Computed values

Task: estimate the r²SCAN result for MoIrP [Pnma].
Answer: modulus of rigidity 132 GPa, Young's modulus (Y) 339 GPa, Poisson ratio (ν) 0.29, crystallographic density Dx 12.8 g/cm3, bulk modulus under hydrostatic loading 266 GPa and universal anisotropic index 0.31

Q: What does r²SCAN give for K₃ClF₆ [#14]?
A: The first-neighbor distance r(Cl–F) is 1.81 angstrom and the first-neighbor distance r(K–F) is 2.51 angstrom.

Q: What does r²SCAN give for AuGa₈ [#139]?
A: The nearest-neighbour Ga–Ga distance is 2.83 angstrom and the first-neighbor distance r(Au–Ga) is 2.86 angstrom.

Q: What does r²SCAN give for alpha-Th?
A: The absorption cross section per particle volume (C_abs/V) for a small sphere immersed in water, 400 to 700 nm is 6.2 μm²/μm³ and the absorption cross section per particle volume (C_abs/V) for a small sphere immersed in water, 700 to 1350 nm is 2.1 μm²/μm³.